Simulation summary

Calculations on tetragonal MnCu2SiS4 [I-42m, #121] with r2SCAN yield a lowest zone-center optical phonon frequency (negative if imaginary) of 76.93 cm-1.
With TASK, we obtain for the (110) facet of monoclinic MoAs2 (molybdenum diarsenide) [C2/m, #12] (9.1 Å thick film) a density of states within about 0.2 eV of the Fermi energy of 0.542 states/eV per atom.
Calculations on the neutral V_F defect (site 1 of 2) in tetragonal AgCu2BiF8 (silver copper bismuth fluoride) [I-4, #82] (supercell of 24 atoms) with PBEsol yield a net spin magnetization integrated over the cell of 3 μ_B and a largest local spin magnetic moment μ_spin of 0.571 μ_B.
With r²SCAN+D3(BJ), we obtain for HfTiNbTe6 [Cm] a mean atomic volume of 28.9 A^3/atom.
With SevenNet-0 (machine-learned potential), we obtain for tetragonal Ta3Ni2 intermetallic [I4/mmm, #139] an elastic stiffness constant C44 of 48.19 GPa and a ν_H of 0.413.
Calculations on a monoclinic CsH2N(010) slab [P21/m, #11] (10.4 Å thick film) with PBEsol+D3(BJ) yield an electron affinity (EA) of 1.24 eV.
With PBEsol, we obtain for a neutral Te-on-Se antisite in MgHg3Se2Te2 [Cmm2] (32-atom cell, from the pure elements) a ΔE_f of 0.28 eV.
With HSE06, we obtain for the (100) facet of tetragonal Na3CoO2 (sodium cobalt oxide) [P42/mnm, #136] (13.9 Å thick film) an electron affinity (EA) of 1.51 eV.
With PBEsol, we obtain for the (11-20) facet of rhombohedral MgCo4Ga3 intermetallic [R-3m, #166] (6.1 Å thick film) a density of states within about 0.2 eV of the Fermi energy of 1.141 states/eV per atom, a spin polarisation near the Fermi level of -52.07 % and a largest local spin magnetic moment μ_spin of 0.541 μ_B.
With HSE12, we obtain for a (110) film of CaPdBi (about 7 Å thick, with La for the outermost Ca) a density of states within about 0.2 eV of the Fermi energy of 0.450 states/eV per atom.
With PBEsol, we obtain for the (10-10) surface of Co5Pd [P-3m1] (4.4 Å film) a net magnetization of 1.55 μ_B/atom.
Calculations on HfZrSn [P-62m] with TM yield a density of states within about 0.2 eV of the Fermi energy of 0.501 states/eV per atom.
With OFR2, we obtain for the neutral V_Ir defect in tetragonal Ta2NbIr intermetallic [P42/mmc, #131] (supercell of 32 atoms) a density of states within about 0.4 eV of the Fermi energy of 0.737 states/eV per atom.
With rev-vdW-DF2, we obtain for Pt substituting for Ni in NiAgAl2 [P4/mmm] (1 in 8) a density of states within about 0.4 eV of the Fermi energy of 0.274 states/eV per atom.
Calculations on the (110) facet of monoclinic NiAu5In4 intermetallic [C2/m, #12] (11.8 Å thick film) with HISS yield a calculated E_gap of 0.00 eV.
Calculations on the (11-20) surface of Mg4IrPtAl2 [P-6m2] (10.8 Å film) with r²SCAN+SOC yield an electron work function of 4.20 eV.
With HSE06, we obtain for the (100) surface of RbLi2F3 [I4/mmm] (3.8 Å film) a surface energy γ of 0.37 J m-2.
With PBE0-1/3, we obtain for the Cl_O defect (3-fold site) in rhombohedral InMn2GaO6 (indium manganese gallium oxide) [R3, #146] (substitution level 1/24) a calculated widest gap in the density of states around E_F of 2.872 eV, a calculated highest occupied to lowest unoccupied eigenvalue gap of 2.872 eV, a net spin magnetization integrated over the cell of 33 μ_B and a largest local spin magnetic moment μ_spin of 4.366 μ_B.
With r²SCAN+rVV10, we obtain for Sn substituting for Ru in B2 RuAl [Pm-3m] (1 in 16) a density of states within about 0.4 eV of the Fermi energy of 0.590 states/eV per atom.
With HSE06, we obtain for trigonal Fe2Co intermetallic [P-3m1, #164] a density of states within about 0.4 eV of the Fermi energy of 0.352 states/eV per atom, a spin polarisation near the Fermi level of -39.19 % and a largest local spin magnetic moment μ_spin of 3.103 μ_B.
With r2SCAN, we obtain for cubic Zr6AgIn intermetallic [Pm-3, #200] an a-axis lattice constant of 5.588 Å.
With PBEsol, we obtain for tetragonal HfZrTa2Si2 (hafnium zirconium tantalum silicide) [I4mm, #107] a bulk elastic modulus of 168 GPa.
Calculations on monoclinic Sc2CrC2 (scandium chromium carbide) [C2/m, #12] with PBEsol yield a calculated E_gap of 0.00 eV.
With HSE12, we obtain for cubic SrCa3Pt intermetallic [Pm-3m, #221] a density of states within about 0.4 eV of the Fermi energy of 0.524 states/eV per atom.